Simulation summary

[r2SCAN+rVV10] polar orthorhombic (Pca21) Hf₀.₅Zr₀.₅O₂ with Ca on 3.12% of the cation sites and compensating vacancies on 1.56% of the O sites, biaxially strained (-2%) (111) film, single Zr₁₆Hf₁₅CaO₆₃ SQS, coherent polarization reversal, O-crossing path through Pbcm (cation planes traversed): average anion displacement during polarization switching, measured against the cations = 0.671 angstrom, Z* of an anion averaged over its travel = -2.01 e
[r2SCAN+rVV10] polar orthorhombic (Pca21) Hf₀.₅Zr₀.₅O₂ with Gd on 6.25% of the cation sites and compensating vacancies on 1.56% of the O sites, film orientation (001), biaxial strain 0%, one Hf₁₅Zr₁₅Gd₂O₆₃ SQS, switching path: uniform, polar ↔ spacer layer swap: average anion displacement during polarization switching, measured against the cations = 0.533 angstrom, Z* of an anion averaged over its travel = -1.96 e
[r2SCAN+rVV10] polar orthorhombic (Pca21) ZrO₂, biaxial strain -1% in the (111) film plane, domain-wall-free polarization switching through the t-phase: average anion displacement during polarization switching, measured against the cations = 0.593 angstrom, Z* of an anion averaged over its travel = -1.97 e
[r2SCAN+rVV10] wurtzite-structure AlN containing 8.33 at.% calcium and 8.33 at.% silicon relative to total cations, (0001) film, -3% biaxial strain, Al₄₀Ca₄Si₄N₄₈ SQS cell, homogeneous polarization switching via the h-BN-like structure: average anion displacement during polarization switching, measured against the cations = 1.303 angstrom, Z* of an anion averaged over its travel = -2.91 e
[r2SCAN+rVV10] polar orthorhombic (Pca21) ZrO₂ with Mg on 3.12% of the cation sites and compensating vacancies on 1.56% of the O sites, unstressed, one Zr₃₁MgO₆₃ SQS, uniform polarization inversion, polar → tetragonal → reversed polar: average anion displacement during polarization switching, measured against the cations = 0.538 angstrom, Z* of an anion averaged over its travel = -1.97 e
[r2SCAN+rVV10] polar orthorhombic (Pca21) ZrO2 with Sn on 3.12% of the cation sites, stress-free, one quasi-random Zr31SnO64 cell, uniform polarization reversal through the tetragonal structure: average anion displacement during polarization switching, measured against the cations = 0.568 angstrom, Z* of an anion averaged over its travel = -1.96 e
[r2SCAN+rVV10] Pca2₁ Hf₀.₇₅Zr₀.₂₅O₂ with an uncompensated oxygen-vacancy concentration of 4.69% of the O sublattice, stress-free, one Hf₂₄Zr₈O₆₁ SQS, homogeneous ferroelectric reversal, oxygen shifting across the cation planes via the Pbcm phase: average anion displacement during polarization switching, measured against the cations = 0.680 angstrom, Z* of an anion averaged over its travel = -2.10 e
[r2SCAN+rVV10] polar orthorhombic (Pca21) HfO₂, biaxial strain -3% in the (011) film plane, domain-wall-free polarization switching through the t-phase: average anion displacement during polarization switching, measured against the cations = 0.604 angstrom, Z* of an anion averaged over its travel = -1.99 e
[r2SCAN+rVV10] polar orthorhombic (Pca21) ZrO2 with Ca on 3.12% of the cation sites and compensating vacancies on 1.56% of the O sites, stress-free, one quasi-random Zr31CaO63 cell, uniform polarization reversal with the polar and spacer layers swapping roles: average anion displacement during polarization switching, measured against the cations = 0.536 angstrom, Z* of an anion averaged over its travel = -1.97 e
[r2SCAN+rVV10] polar orthorhombic (Pca21) ZrO₂ with Sr on 3.12% of the cation sites and compensating vacancies on 1.56% of the O sites, film orientation (001), biaxial strain -2%, one Zr₃₁SrO₆₃ SQS, switching path: uniform, polar ↔ spacer layer swap: average anion displacement during polarization switching, measured against the cations = 0.568 angstrom, Z* of an anion averaged over its travel = -2.05 e
[r2SCAN+rVV10] polar orthorhombic (Pca21) ZrO2 with Gd on 6.25% of the cation sites and compensating vacancies on 1.56% of the O sites, (001) film at +1% biaxial strain, one quasi-random Zr30Gd2O63 cell, uniform polarization reversal with oxygen crossing the cation planes, through Pbcm: average anion displacement during polarization switching, measured against the cations = 0.744 angstrom, Z* of an anion averaged over its travel = -2.03 e
[r2SCAN+rVV10] polar orthorhombic (Pca21) Hf₀.₅Zr₀.₅O₂ with Ga on 6.25% of the cation sites and compensating vacancies on 1.56% of the O sites, (001) film, +1% biaxial strain, Hf₁₅Zr₁₅Ga₂O₆₃ SQS cell, homogeneous polarization switching via the tetragonal phase (remark: the tetragonal structure is distorted): average anion displacement during polarization switching, measured against the cations = 0.459 angstrom, Z* of an anion averaged over its travel = -1.92 e
[r2SCAN+rVV10] polar orthorhombic (Pca21) ZrO₂ with Ca on 3.12% of the cation sites and compensating vacancies on 1.56% of the O sites, film orientation (111), biaxial strain 0%, one Zr₃₁CaO₆₃ SQS, switching path: uniform, polar ↔ spacer layer swap: average anion displacement during polarization switching, measured against the cations = 0.539 angstrom, Z* of an anion averaged over its travel = -1.97 e
[r2SCAN+rVV10] Pca2₁ Hf₀.₅Zr₀.₅O₂ with 6.25% Ce on the cation sites, film orientation (111), biaxial strain +2%, one Hf₁₅Zr₁₅Ce₂O₆₄ SQS, switching path: uniform, polar ↔ spacer layer swap: average anion displacement during polarization switching, measured against the cations = 0.519 angstrom, Z* of an anion averaged over its travel = -1.94 e
[r2SCAN+rVV10] polar orthorhombic (Pca21) Hf₀.₅Zr₀.₅O₂ with Y on 6.25% of the cation sites and compensating vacancies on 1.56% of the O sites, film orientation (111), biaxial strain +2%, one Hf₁₅Zr₁₅Y₂O₆₃ SQS, switching path: uniform, polar ↔ spacer layer swap: average anion displacement during polarization switching, measured against the cations = 0.480 angstrom, Z* of an anion averaged over its travel = -1.95 e
[r2SCAN+rVV10] Pca2_1 Hf₀.₅Zr₀.₅O₂:Ca with 3.12% Ca on the cation sublattice and 1.56% compensating plus 1.56% uncompensated V_O on the O sublattice, stress-free, one Zr₁₆Hf₁₅CaO₆₂ SQS, homogeneous ferroelectric reversal, oxygen shifting across the cation planes via the Pbcm phase: average anion displacement during polarization switching, measured against the cations = 0.716 angstrom, Z* of an anion averaged over its travel = -2.01 e
[r2SCAN+rVV10] polar orthorhombic (Pca21) ZrO2 with uncompensated vacancies on 1.56% of the O sites, stress-free, Zr32O63 cell, uniform polarization reversal with the polar and spacer layers swapping roles: average anion displacement during polarization switching, measured against the cations = 0.582 angstrom, Z* of an anion averaged over its travel = -2.00 e
[r2SCAN+rVV10] polar orthorhombic (Pca21) HfO₂ with Mg on 3.12% of the cation sites and compensating vacancies on 1.56% of the O sites, biaxially strained (-3%) (111) film, single Hf₃₁MgO₆₃ SQS, coherent polarization reversal, O-crossing path through Pbcm (cation planes traversed): average anion displacement during polarization switching, measured against the cations = 0.659 angstrom, Z* of an anion averaged over its travel = -2.01 e
[r2SCAN+rVV10] polar orthorhombic (Pca21) ZrO₂ with Sc on 6.25% of the cation sites and compensating vacancies on 1.56% of the O sites, biaxially strained (+3%) (111) film, single Zr₃₀Sc₂O₆₃ SQS, coherent polarization reversal, O-crossing path through Pbcm (cation planes traversed) (remark: the polar phase is strongly distorted): average anion displacement during polarization switching, measured against the cations = 0.834 angstrom, Z* of an anion averaged over its travel = -2.01 e
[r2SCAN+rVV10] ZrO₂:(Al,F) in the polar Pca2₁ phase, 12.5% cation-site Al and 6.25% anion-site F, unstressed, one Zr₂₈Al₄O₆₀F₄ SQS, uniform polarization inversion, polar → tetragonal → reversed polar (remark: the polar phase is strongly distorted; a more distorted form of the stress-free polar phase is lower): average anion displacement during polarization switching, measured against the cations = 0.311 angstrom, Z* of an anion averaged over its travel = -1.83 e
[r2SCAN+rVV10] Y–Sc co-doped polar o-phase HfO₂ (Pca2_1) with Y on 3.12% and Sc on 3.12% of cation sites, compensated by vacancies on 1.56% of O sites, unstressed, one Hf₃₀YScO₆₃ SQS, uniform polarization inversion, polar → tetragonal → reversed polar: average anion displacement during polarization switching, measured against the cations = 0.542 angstrom, Z* of an anion averaged over its travel = -1.94 e
[r2SCAN+rVV10] Al–Y co-doped polar o-phase HfO₂ (Pca2_1) with Al on 6.25% and Y on 6.25% of cation sites, compensated by vacancies on 3.12% of O sites, stress-free, one Hf₂₈Al₂Y₂O₆₂ SQS, homogeneous ferroelectric reversal, oxygen shifting across the cation planes via the Pbcm phase (remark: the polar phase is strongly distorted): average anion displacement during polarization switching, measured against the cations = 0.902 angstrom, Z* of an anion averaged over its travel = -2.01 e
[r2SCAN+rVV10] HfO₂:(V,N) in the polar Pca2₁ phase, 3.12% cation-site V and 1.56% anion-site N, unstressed, one Hf₃₁VO₆₃N SQS, uniform polarization inversion, polar → tetragonal → reversed polar (remark: the tetragonal structure is distorted): average anion displacement during polarization switching, measured against the cations = 0.550 angstrom, Z* of an anion averaged over its travel = -1.94 e
[r2SCAN+rVV10] polar orthorhombic (Pca21) HfO2 with Fe on 6.25% of the cation sites and compensating vacancies on 1.56% of the O sites, stress-free, one quasi-random Hf30Fe2O63 cell, uniform polarization reversal through the tetragonal structure (remark: the tetragonal structure is distorted): average anion displacement during polarization switching, measured against the cations = 0.540 angstrom, Z* of an anion averaged over its travel = -1.94 e